{"formula": "tetragonal ordered Mg₀.₅Zn₀.₅Pd", "sg": "P4/mmm, no. 123", "case": "(110) surface, 6.2 Å film", "xc": "r²SCAN", "WF [eV]": 4.21}
{"formula": "tetragonal Zr₄CoNi", "sg": "I422, no. 97", "case": "(100) surface, 6.3 Å film", "xc": "HSE06", "calculated Eg [eV]": 0.00}
{"formula": "Rh2Pt3", "sg": "I4/mmm", "case": "(110) surface, 7.7 Å film", "xc": "r²SCAN", "specific surface energy [J/m^2]": 2.26}
{"formula": "NiAu", "case": "slab cut parallel to the (001) plane, about 14 Å thick, with Pd for the outermost Au", "xc": "PBEsol", "DOS near EF (about ±0.2 eV) [states/eV per atom]": 1.077, "spin polarization P close to the Fermi level [%]": -59.47, "largest atomic spin magnetic moment [μ_B]": 0.759}
{"formula": "monoclinic RuNi₄Al₅", "sg": "C2/m, no. 12", "xc": "r2SCAN+rVV10", "DOS near EF (about ±0.2 eV) [states/eV per atom]": 0.471}
{"formula": "monoclinic TaWS₃Se", "sg": "Pm, no. 6", "xc": "r2SCAN+D3(BJ)", "a [Å]": 5.696, "b-axis lattice constant [Å]": 3.281, "lattice constant c [Å]": 12.40}
{"formula": "PdAu2In", "sg": "I-4m2", "xc": "HSE06", "remark": "doubtful: it includes the strain energy of another functional's geometry", "E_f [eV atom⁻¹]": -0.37}
{"formula": "Mg3Nb6O11", "sg": "P-3m1", "case": "Sr substituting for Mg (4-fold site), 1 in 6", "xc": "PBEsol", "ΔE_sub [eV]": 0.37}
{"formula": "V4C3", "sg": "R-3m", "xc": "SevenNet-0 (machine-learned potential)", "atomic volume [Å³/atom]": 9.9}
{"formula": "tetragonal Zr₄ZnGa", "sg": "P4/mcc, no. 124", "case": "(101) surface, 8.2 Å film", "xc": "PBEsol", "DOS near EF (about ±0.2 eV) [states/eV per atom]": 1.182}
{"formula": "tetragonal Sc₄PdAg₃", "sg": "P4/mmm, no. 123", "case": "(110) surface, 11.8 Å film", "xc": "r2SCAN+SOC", "remark": "doubtful: it includes the strain energy of another functional's geometry", "specific surface energy [J/m^2]": 1.25}
{"formula": "tetragonal Ba₂IrPtGe", "sg": "P4/nmm, no. 129", "xc": "SOGGA", "remark": "doubtful: it includes the strain energy of another functional's geometry", "E_f [eV atom⁻¹]": -0.55}
{"formula": "LaPdGeP", "sg": "P4/nmm", "case": "(100) surface, 12.5 Å film", "xc": "vdW-DF-cx", "remark": "doubtful: it includes the strain energy of another functional's geometry", "specific surface energy [J/m^2]": 1.40}
{"formula": "PtCu2Al", "sg": "C2/m", "xc": "r²SCAN", "atomic volume [Å³/atom]": 13.1}
{"formula": "trigonal MgZn₂N₂", "sg": "P3̄m1, no. 164", "case": "(101̄1) surface, 7.7 Å film", "xc": "r²SCAN", "valence band maximum below the vacuum level [eV]": 4.05}
{"formula": "tetragonal Au₁₄ZnIn", "sg": "P4/mmm, no. 123", "case": "neutral H interstitial, 32-atom cell, from the pure elements", "xc": "vdW-DF-C09", "remark": "doubtful: it includes the strain energy of another functional's geometry", "formation energy [eV]": 0.64}